Computed values

Task: estimate the HLE17 result for a (100) film of BiAlO3 (about 8 Å thick (on the ordered crystal's own axes), with La for the outermost Bi).
Answer: CBM depth below vacuum 4.76 eV

Q: What does EV93 give for a (110) film of Au8Sb (about 13 Å thick, with Pd for the outermost Au)?
A: The work function Φ is 4.03 eV.

Task: estimate the DFT-r2SCAN result for a Cr-for-Mg substitution (Cr_Mg) in MgBi2O6 (P4_2/mnm, No. 136) (sublattice concentration 1/4) (remark: doubtful: the moment doesn't fit the electron count, so bands are partly filled on this k-mesh).
Answer: total spin magnetic moment of the cell 3.104 Bohr magnetons and highest spin moment of any atom 2.791 Bohr magnetons

Task: estimate the DFT-r2SCAN result for Pd4Bi3 (I4/mmm, No. 139).
Answer: lowest zone-centre optic mode frequency (negative when imaginary) 26.65 cm^-1

Q: What does HISS give for Au substituting for Hg (site 1 of 2) in MgCd3Hg2S6 (Cm) (1 in 6)?
A: The theoretical widest DOS gap near the Fermi level EF is 1.115 eV, the theoretical energy gap between occupied and unoccupied states is 0.684 eV, the total spin magnetic moment of the cell is 1 Bohr magnetons and the highest spin moment of any atom is 0.321 Bohr magnetons.

Q: What does r²SCAN+SOC give for the (11-20) surface of MgPb2Sn2S5 (R3m) (6.0 Å film)?
A: The CBM depth below vacuum is 4.03 eV.

Task: estimate the SCAN+rVV10 result for S substituting for C (site 1 of 3) in Hf3Zr2C3N2 (Cm) (1 in 9) (remark: doubtful: it includes the strain energy of another functional's geometry).
Answer: substitution energy E_sub 0.12 eV

Task: estimate the DFT-PBEsol result for CuAsO2 (C2, No. 5).
Answer: Hill shear modulus 27.11 GPa, Young's modulus (Voigt–Reuss–Hill average) 66.87 GPa, Hill-averaged Poisson ratio 0.233, vL (polycrystal) 4.028 km/s, vt (polycrystal) 2.375 km/s and ΘD (elastic) 319.7 K